We ran RPBE//rev-vdW-DF2 on HCOOH* → HCOO* + H* on EtCp-precovered Ru(10$\bar{1}$5) (1.8 EtCp/nm²) (surface cell area 1.69 nm²) (remark: an adsorbed state may be short-lived) and found that its activation energy from the adsorbed reactant is 0.36 eV.
When CHCCCHCHC* → CCHCHC* + CHC* on Rh(211) precovered with 5.6 O atoms/nm² (surface cell area 1.07 nm²) is calculated with r2SCAN+rVV10//rev-vdW-DF2 (remark: the same calculation in rev-vdW-DF2 missed its lab check on clean surfaces' barriers; the layer rearranges into a higher form than its reference, and a lower one may exist; the search may have missed a lower arrangement of the layer; the slab's lower magnetic state isn't used), the activation energy from the adsorbed reactant is 1.11 eV, the reverse barrier referenced to the products adsorbed separately is 1.66 eV and the ΔE$_{a}$,app (covered − clean), with gas-phase reference states is 1.35 eV.
We ran optB88-vdW//rev-vdW-DF2 on the decomposition of surface-bound HCOO to surface-bound CO$_{2}$ and hydrogen adatom on Ir(100) (remark: the same calculation in rev-vdW-DF2 missed its lab check) and found that its activation energy from the adsorbed reactant is 0.94 eV.
We ran RPBE//rev-vdW-DF2 on the reaction SiH3CH3* → CH3* + SiH3* on Si-terminated tetragonal MoSi2(112) precovered with 5.6 I per nm² (1.24 nm² cell) (remark: the surface itself rearranges; the barrier may be far too high, as the path may not begin at the reactant's lowest pose; the layer rearranges into a higher form than its reference, and a lower one may exist; the search may have missed a lower arrangement of the layer; the reactant is unbound in this method, so this means little) and found that its activation energy from the adsorbed reactant is 3.20 eV.
We ran rev-vdW-DF2 on Ni adatom formation via Ni(CH$_{3}$C(O)CHC(CH$_{2}$)O)* → Ni* + CH$_{3}$C(O)CHC(CH$_{2}$)O* on the Al-terminated (100) face of NiAl (remark: this method missed its lab check) and found that its activation energy from the adsorbed reactant is 0.95 eV.
We ran r2SCAN+rVV10//rev-vdW-DF2 on bond scission in adsorbed CH$_{3}$C(CH$_{2}$)N yielding CH$_{3}$C(CH)N* + H* on the Ni/Si termination of NiSi(010) (Miller indices for b < a < c) (remark: the same calculation in rev-vdW-DF2 missed its lab check) and found that its activation energy from the adsorbed reactant is 1.27 eV.
We ran r2SCAN+rVV10//rev-vdW-DF2 on the reaction MoCp2Cl2* → MoCp2Cl* + Cl* on Mo(110) precovered with 1.7 (Cp) per nm² (surface cell area 1.75 nm²) (remark: the same calculation in rev-vdW-DF2 missed its lab check on clean surfaces' barriers; an adsorbed state may be short-lived; the path may rise further; only an estimate, as no saddle converged; further bonds break past the saddle) and found that its activation energy from the adsorbed reactant is 0.62 eV.
When the reaction Co(Me-amd)2* → Co(Me-amd)* + Me-amd* on Co/Si-terminated CoSi(100) precovered with 2.6 N(CH3)2 per nm² (1.56 nm² cell, Me-amd: N,N'-dimethylacetamidinate) is calculated with r2SCAN+rVV10//rev-vdW-DF2 (remark: the same calculation in rev-vdW-DF2 missed its lab check on clean surfaces' barriers; the energy of spin polarization is rev-vdW-DF2's; a lower path may have been missed; DFT didn't follow the whole path; the slab's lower magnetic state isn't used; may be bound too weakly, as this method favours another spin), the activation energy from the adsorbed reactant is 0.07 eV.